Zn(C10H8N2)(H2O)4²⁺ (aq), octahedral, singlet, ligand bound by 2 ring N; ligand, in any protonation state: 2,2′-bipyridine by ωB97M-V/SMD//B3LYP-D4 with no outer waters -> Wiberg bond order between zinc and the coordinated ring nitrogen 0.14, Zn–Ow Wiberg bond index (min) 0.09, largest Zn–O(water) Wiberg bond index 0.11